First-principles data

Formula & Space group & System & Theory & Remark & Result \\
\hline
aqueous oxidation of the Si-H bond of Si-H at a corner of a ten-atom cage cut from silicon and capped with H, as on a (111) face (a cluster model of silicon) by ClO⁻ & - & 3 additional explicit water molecules, 1 M etchant, single-step oxidation, alternative to the lowest pathway found & PBE0-D3(BJ)/SMD//B3LYP-D4 & this method missed its lab check; only the oxidant's O transfer was searched, and its Cl transfer may be much faster & Gibbs energy barrier at 25 °C (largest rise from the reactants or any minimum reached first) 81.3 kJ/mol \\
(0001)-oriented 4H-SiC surface bearing one H per top Si atom & - & recoil ejection of C from the surface, θ = 25° from the outward normal, φ random over open azimuths, C with 4 C-Si surface bonds sitting 2.10 Å beneath the highest atom, ER = 19.69 eV, 0.98 nm² cell, T = 0 K, one trajectory & r2SCAN molecular dynamics & - & rise of the C (at 3.64 fs) 0.57 Å; rise of the C (at 7.17 fs) 1.07 Å; rise of the C (at 10.47 fs) 1.50 Å; rise of the C (at 14.91 fs) 2.01 Å; rise of the C (at 20.56 fs) 2.55 Å; rise of the C (at 26.66 fs) 3.01 Å \\
clean Al(111) & - & ordered monolayer of the amine C12H27N (R-NH2 → RNH2*, R = dodecyl) & optB88-vdW on rev-vdW-DF2 geometries & this kind of calculation missed its lab check & packing density with the lowest energy per molecule (out of 3.63, 4.15 and 4.84) 3.63 molecules/nm² \\
C_O + H near the interface of amorphous Al2O3 on amorphous In3GaZn2O8 & - & z = 2.3 Å into amorphous In3GaZn2O8, with z = 0 at interface 1 & HSE06 hybrid DFT & one site in one model; the passivant doesn't stay bonded at the defect & net spin moment (charge state +5) 0.00 μB \\
amorphous In-Zn-O with In:Zn = 2:1 & - & O atom (bonded to 2 In and 2 Zn at 1.97 to 2.35 Å), defect-free, melt-quenched sample 5 & r2SCAN with semicore states & such values missed their lab check; a learned potential made the glass & quadrupole coupling C_Q of ¹⁷O 4.25 MHz \\
F substituting for N near the interface of Al2O3 on GaN(0001) & - & 6.2 Å inside GaN from interface 1, Al2O3/GaN on the (0001) Ga face & TASK & one site in one model; the same calculation in HSE06 missed its lab check & transition level above valence band of GaN (+2/0) 2.33 eV \\
initially bare diamond(100), with symmetric dimers (2×1), after adsorbing 1.0 HCl per nm² & - & reaction HCl(g) → HCl(surface, split or whole), 1.01 nm² surface cell & RPBE//r2SCAN+rVV10 & r2SCAN+rVV10 missed its lab check on metals; r2SCAN+rVV10's magnetism here may be an artefact & mean reaction energy (from zero up to this coverage) -2.71 eV \\
amorphous Ga-Zn-O with Ga:Zn = 1:5 & - & O atom (bonded to 1 Ga and 3 Zn; 3.93 Å from the defect) at an O vacancy holding one H (charge -1; as H on metal; the missing O was bonded to 1 Ga and 3 Zn; nearest metals Ga at 1.6 Å, Zn at 1.7 Å, Zn at 2.1 Å, Zn at 2.2 Å and Zn at 3.0 Å) & HSE06 on r2SCAN geometries & such values missed their lab check; a learned potential made the glass; it may ionize in a larger cell; metals trap two of the electrons, and in HSE06 such forms are almost never as stable as charge +1 & quadrupole coupling C_Q of ¹⁷O -3.81 MHz \\
hydroxylated rutile-SnO2(110) carrying 4.7 terminal OH nm⁻² and 4.7 bridging OH nm⁻² & - & reaction O-H* + GaCl3 → O-GaCl2* + HCl (first ligand exchange), 1.29 nm² surface cell & r2SCAN+rVV10 & not checked against measurements; other bonds change too; sensitive to the slab's thickness & adsorption energy before reaction (negative if bound) -1.86 eV \\
C_O + H near the a-Al2O3/bixbyite-In2O3(001) interface & - & 2.5 Å inside the bixbyite In2O3 layer, measured from interface 1 & HISS & one site in one model; one charge is only metastable; the passivant doesn't stay bonded at the defect; includes a wider rearrangement of the stack; its depth differs with its charge; the same calculation in HSE06 missed its lab check & transition level above valence band of bixbyite In2O3 (+5/+4) 3.70 eV; transition level above valence band of bixbyite In2O3 (+3/+2) 4.50 eV \\
gaseous Nb(tBu)F4 & - & name: (tert-butyl)tetrafluoroniobium & binary-encounter-Bethe (BEB) theory on Hartree-Fock orbitals with an ωB97M-V threshold & not checked against measurements & electron-impact ionization rate coefficient (Maxwellian electrons, kT = 2 eV) 1.4e-16 m³/s; electron-impact ionization rate coefficient (Maxwellian electrons, kT = 3 eV) 1.4e-15 m³/s; electron-impact ionization rate coefficient (Maxwellian electrons, kT = 5 eV) 1.2e-14 m³/s; electron-impact ionization rate coefficient (Maxwellian electrons, kT = 10 eV) 8.2e-14 m³/s \\
ordered Hf0.5Zr0.5O2 & Pc, no. 7 & point defect O_i, total magnetic moment 0 μB for q = +2 and 1 μB for q = +1, metastable configuration at q = +2 & HSE06 hybrid DFT & one charge is never the lowest (negative U); one vibration describes it poorly; from an extrapolated curve; such barriers missed their lab check, and real ones can be far lower & classical capture barrier from the configuration-coordinate curves (electron capture at charge +2) 0.09 eV \\